* orthorhombic rubidium germanium iodide (RbGeI<sub>3</sub>) (#62): r2SCAN+rVV10 m<sub>h</sub>* along b 0.68 m₀, effective hole mass parallel to a 1.0 m₀, m<sub>h</sub>* along c 1.3 m₀
* orthorhombic ZrTaC (#59): r2SCAN modulus of the tantalum nuclear quadrupole coupling e²Qq/h 2173 MHz, position of the highest-frequency peak in the tantalum NQR spectrum 466 MHz, carbon electric field gradient (V<sub>zz</sub>) -0.43 ×10²¹ V/m², electric field gradient asymmetry η at the carbon nucleus 0.71
* Sc6Ni2Sn (Immm): r2SCAN 400–700 nm absorption cross section per volume of a sphere in water in the small-particle limit 17 μm²/μm³, 700–1350 nm absorption cross section per volume of a sphere in water in the small-particle limit 5.4 μm²/μm³
* monoclinic Rb<sub>2</sub>Nd<sub>2</sub>ZrSe<sub>6</sub> (#12): r2SCAN+rVV10 electron effective mass 0.72 m₀
* hexagonal Nb<sub>2</sub>ZnC (#194): r2SCAN worst-axis resistivity scaling figure of merit ρ<sub>0</sub> × λ 31.3 ×10⁻¹⁶ Ω m²
* Cs2Li2P2S6 (C2/m): r2SCAN+rVV10 electron effective mass 0.75 m₀
* tetragonal NbV<sub>2</sub>Rh (#131): r2SCAN worst-axis resistivity scaling figure of merit ρ<sub>0</sub> × λ 14.7 ×10⁻¹⁶ Ω m²
* tetragonal Ca<sub>2</sub>NiRh<sub>3</sub>Ga<sub>4</sub> (#115): r2SCAN plasma energy ħω_p 4.13 eV, root-mean-square Fermi velocity 5.64 ×10⁵ m/s, ρ<sub>0</sub> × λ 16.7 ×10⁻¹⁶ Ω m², ħω_p,min 3.35 eV, maximum plasma energy ħω_p 4.47 eV, product of bulk resistivity and mean free path (ρ<sub>0λ</sub>) along the optimal axis 14.3 ×10⁻¹⁶ Ω m²
* monoclinic C<sub>8</sub>H<sub>9</sub>NO<sub>6</sub> (#7): r2SCAN+rVV10 average Bader volume per C atom 8.3 Å3, average Bader volume per H atom 3.7 Å3, average Bader volume per O atom 16.4 Å3, average Bader volume per N atom 12.8 Å3
* tetragonal SrGeN<sub>2</sub> (#122): r2SCAN strontium electric field gradient (V<sub>zz</sub>) 8.76 ×10²¹ V/m², electric field gradient asymmetry η at the strontium nucleus 0.00, modulus of the strontium nuclear quadrupole coupling e²Qq/h 64.6 MHz, position of the highest-frequency peak in the strontium NQR spectrum 10.8 MHz, germanium electric field gradient (V<sub>zz</sub>) 4.67 ×10²¹ V/m², electric field gradient asymmetry η at the germanium nucleus 0.00
* monoclinic C<sub>6</sub>H<sub>6</sub>CuIN<sub>2</sub>O (#14): r2SCAN+rVV10 electron DOS mass m<sub>de</sub> 15 m₀, CB effective density of states at 300 K 1.5e+21 cm^-3, energy separation to the next conduction band 0.00 eV, effective mass (holes) 1.4 m₀, density of states effective mass of holes 4.8 m₀, N<sub>v</sub> at 300 K 2.7e+20 cm^-3
* monoclinic CoMnSc<sub>2</sub>O<sub>6</sub> (#14): r2SCAN+U hull distance 33 meV per atom, volumetric mass density 4.97 g/cm3